hexagonal Pt₃Ag₃Ga(0001) surface in P6̄m2, no. 187 by RPBE (remark: on the Pt3Ag side of (0001), next to Pt) → RPBE activation energy for O₂ dissociation from the gas phase 1.01 eV, O₂ dissociation TS energy (RPBE) 1.01 eV
CoPt2Zn in P4/mmm, (111) surface by RPBE (remark: on (111), nearest to Co) → RPBE activation energy for O₂ dissociation from the gas phase 0.02 eV
hexagonal K₂MgAu₉(101̄0) surface in P6̄m2, no. 187 by RPBE (remark: on the KAu side of (10−10), with the saddle 1.24 eV below the gas) → RPBE activation energy for O₂ dissociation from the gas phase 0.00 eV
monoclinic Cu₁₁Au₇Si₂(100) surface in C2/m, no. 12 by RPBE (remark: on (100), next to Au and Cu) → RPBE activation energy for O₂ dissociation from the gas phase 0.87 eV, O₂ dissociation TS energy (RPBE) 0.87 eV, E_ads(dissociated O₂, adjacent fragments, RPBE) 0.06 eV
rhombohedral CoPdPt₂(0001) surface in R3̄m, no. 166 by RPBE (remark: on the Pd side of (0001), next to Pd) → RPBE activation energy for O₂ dissociation from the gas phase 0.67 eV, DFT-RPBE O₂ dissociation barrier relative to the adsorbed molecule 0.85 eV, O₂ dissociation TS energy (RPBE) 0.67 eV, E_ads(dissociated O₂, adjacent fragments, RPBE) -0.94 eV
rhombohedral CoPd₂Pt₂(0001) surface in R3̄m, no. 166 by RPBE (remark: on the Pd side of (0001), next to Pd) → RPBE activation energy for O₂ dissociation from the gas phase 0.54 eV, DFT-RPBE O₂ dissociation barrier relative to the adsorbed molecule 0.83 eV, O₂ dissociation TS energy (RPBE) 0.54 eV, E_ads(dissociated O₂, adjacent fragments, RPBE) -1.22 eV
triclinic Ni₃Pd₂Au(001) surface in P1̄, no. 2 by RPBE (remark: on the first side of (001), next to Au and Pd) → RPBE activation energy for O₂ dissociation from the gas phase 0.92 eV, DFT-RPBE O₂ dissociation barrier relative to the adsorbed molecule 1.16 eV, O₂ dissociation TS energy (RPBE) 0.92 eV, E_ads(dissociated O₂, adjacent fragments, RPBE) 0.61 eV
trigonal Ni₃Pt₁₃Cu₂(0001) surface in P31m, no. 157 by RPBE (remark: on the second side of (0001), next to Pt) → RPBE activation energy for O₂ dissociation from the gas phase 0.71 eV, O₂ dissociation TS energy (RPBE) 0.71 eV, E_ads(dissociated O₂, adjacent fragments, RPBE) -0.83 eV
Ni13Pd2 in P-1, (21-3) surface by RPBE (remark: on (21−3), with the saddle 1.27 eV below the gas) → RPBE activation energy for O₂ dissociation from the gas phase 0.00 eV
rhombohedral CoPdPt(0001) surface in R3̄m, no. 166 by RPBE (remark: on the Pd side of (0001), next to Pd) → RPBE activation energy for O₂ dissociation from the gas phase 0.58 eV, DFT-RPBE O₂ dissociation barrier relative to the adsorbed molecule 0.84 eV, O₂ dissociation TS energy (RPBE) 0.58 eV, E_ads(dissociated O₂, adjacent fragments, RPBE) -1.06 eV